Calculated properties

Calculations on the reaction HfCl4 → HfCl3* + Cl* on aminated monoclinic HfO2(001), with 3.8 bridging NH2 and 3.8 bridging OH per nm² (1.06 nm² cell) with ωB97M-V//r²SCAN+rVV10 (remark: r2SCAN+rVV10 missed its lab check on barriers; a lower path may exist; the slab has a lower form) yield an activation energy from the adsorbed state of 1.76 eV and an energy of the transition state with respect to the separated reactants of -0.84 eV. With transition-state theory on optB88-vdW//r²SCAN+rVV10, we obtain for the reaction C6H9* + H2O → BuCCH + OH* at a full inhibitor layer of 1-hexyne (bound by BuCCH → C6H9* + ½ H2; 6.3 per nm²) on bare Ru(0001) (1.57 nm² cell, gas at 10 Pa) (remark: r2SCAN+rVV10 missed its lab check on layers' densities and losses; a higher saddle may lie on the way; a lower path may exist; other bonds change too; the loss may only thin the layer) a common logarithm of the net per-site reaction rate in s⁻¹ at 150 °C, competition from other reactions ignored of -16.6, a common logarithm of the net per-site reaction rate in s⁻¹ at 250 °C, competition from other reactions ignored of -11.7, a common logarithm of the net per-site reaction rate in s⁻¹ at 350 °C, competition from other reactions ignored of -8.7 and a common logarithm of the net per-site reaction rate in s⁻¹ at 450 °C, competition from other reactions ignored of -7.2.